Computed values

formula, symmetry, system, theory, average volume per atom [Å³/atom]
MgScY, I4mm, -, GGA-PBEsol, 25.6
AlBN2, No. 160, under biaxial strain of +1% in the (0001) plane, r²SCAN, 8.3
Ta2Ge, No. 140, -, GGA-PBEsol, 16.5
BaAuPb3, No. 107, -, HSE06, 31.9
CdHgZn2TeSe3, No. 8, -, r²SCAN, 27.3
Ag2Zn2AlGaSe6, No. 1, -, r²SCAN, 24.1
Fr2WOCl5, No. 107, under biaxial strain of +2% in the (001) plane, GGA-PBEsol, 30.7
BaCuIn3, No. 221, -, SOGGA, 26.6
PdPt, No. 12, -, vdW-DF-C09, 14.7
GaO, No. 44, -, LAK, 15.9
Hg3Se2S, Cm, -, r²SCAN, 28.4
CuAl4Si, No. 166, -, r²SCAN, 16.8
SrZnAgSn2, No. 119, -, WC, 24.3
K2CdSiSe4, No. 121, -, r²SCAN, 27.4
NaBC, P63/mmc, -, SevenNet-0 (machine-learned potential), 9.7
PdPt5Cu2, No. 139, -, HSE12s, 14.3